Calculated properties

formula	symmetry	case	theory	remark	γ$_{surf}$ [J m⁻²]	measured
(11$\bar{2}$0) WP surface	P$\bar{6}$m2	4.8 Å film	DFT (LDA)	doubtful: it includes the strain energy of another functional's geometry	2.62	-
(10$\bar{1}$0) Ti$_4$Al$_2$CN surface	P$\bar{3}$m1	10.4 Å film	PET-OMat-S (machine-learned potential)	-	2.42	-
(010) Ga$_2$AlAs$_3$ surface	Imm2	12.1 Å film	SevenNet-l3i5 (machine-learned potential)	-	0.53	-
RuFe2Ni	P4/mmm	(110) surface, 4.2 Å film	DFT-r2SCAN	doubtful: it includes the strain energy of another functional's geometry	2.07	-
β-tin Si	I41/amd	(001) surface, 5.3 Å film	DFT (LDA)	-	0.93	Si (Fd-3m): surface energy 1.23 J/m² ({111} implied)
K2ClI	R-3m	(11-20) surface, 11.4 Å film	WC	-	0.24	-
(001) rock-salt ScN surface	-	6.8 Å film	PET-OMat-S (machine-learned potential)	-	1.17	-
(110) ScNbGa$_2$ surface	P4/mmm	4.1 Å film	MACE-MPA-0 (machine-learned potential)	-	1.16	-
(110) Cd surface	I4/mmm	13.6 Å film	DFT-r2SCAN	-	0.33	Cd (phase not stated): mean surface energy 0.675 J/m² (563 to 573 K)
LiLu2Pt	Fm-3m	(110) surface, 7.2 Å film	DFT-PBEsol	-	1.18	-
(010) TaW surface	Imma	4.6 Å film	MACE-MPA-0 (machine-learned potential)	-	2.82	-
(11$\bar{2}$0) TaP surface	P$\bar{6}$m2	9.9 Å film	DFT (LDA)	doubtful: it includes the strain energy of another functional's geometry	2.94	-